Relaxed structures from a DFT study of the gas-phase ligand exchange MoO2(acac)2 + BH3 → MoH(O)2(acac) + BH2OC(CH3)(CHC(CH3)(O)); acac: acetylacetonate

They can include metastable forms and fragments. Learned potentials proposed many of the starting structures.

The products' complex (1 B, 10 C, 17 H, 1 Mo and 6 O atoms, singlet), relaxed in ωB97X-D3(BJ):
35
pbc="F F F"
Mo 1.816 1.346 -0.115
C -2.519 0.289 -3.647
H -2.586 1.376 -3.491
H -3.533 -0.123 -3.532
H -2.147 0.085 -4.659
C -1.63 -0.295 -2.595
O -2.052 -0.166 -1.381
C -0.453 -0.978 -2.893
H -0.106 -1.065 -3.921
C 0.168 -1.715 -1.874
C 1.271 -2.686 -2.134
H 2.197 -2.235 -1.744
H 1.395 -2.892 -3.205
H 1.082 -3.618 -1.583
O -0.22 -1.625 -0.65
C 1.246 -1.648 2.978
H 2.32 -1.838 3.128
H 0.876 -2.388 2.251
H 0.708 -1.765 3.927
C 1.059 -0.282 2.384
O 1.753 -0.073 1.314
C 0.201 0.645 2.952
H -0.341 0.371 3.856
C 0.028 1.944 2.417
C -0.872 2.932 3.112
H -0.331 3.88 3.245
H -1.734 3.134 2.457
H -1.232 2.565 4.082
O 0.593 2.353 1.366
O 3.185 2.276 0.091
O 2.099 0.331 -1.43
B -1.072 -0.436 -0.264
H -1.66 -0.667 0.758
H -0.338 0.553 -0.203
H 0.832 2.415 -0.996

An intermediate (1 B, 10 C, 17 H, 1 Mo and 6 O atoms, singlet), relaxed in ωB97X-D3(BJ):
35
pbc="F F F"
Mo -0.474 -1.455 0.131
C -3.799 0.39 2.182
H -4.133 0.88 1.254
H -3.96 1.064 3.033
H -4.402 -0.522 2.309
C -2.355 0.007 2.029
O -2.134 -0.837 1.073
C -1.375 0.523 2.862
H -1.668 1.241 3.627
C -0.028 0.088 2.814
C 0.977 0.62 3.798
H 1.666 1.282 3.249
H 0.509 1.185 4.615
H 1.57 -0.214 4.201
O 0.401 -0.746 1.97
C 3.338 -1.638 -1.654
H 3.856 -1.436 -2.6
H 3.954 -1.279 -0.816
H 3.207 -2.723 -1.522
C 1.996 -0.96 -1.575
O 1.382 -1.204 -0.455
C 1.525 -0.235 -2.652
H 2.102 -0.373 -3.568
C 0.37 0.589 -2.828
C -0.218 0.688 -4.208
H -0.624 1.694 -4.38
H 0.505 0.42 -4.989
H -1.053 -0.031 -4.25
O -0.217 1.296 -1.963
O -1.147 -1.41 -1.403
O -0.472 -3.064 0.568
B 0.153 1.515 -0.491
H 1.349 1.435 -0.331
H -0.457 0.642 0.135
H -0.346 2.567 -0.164
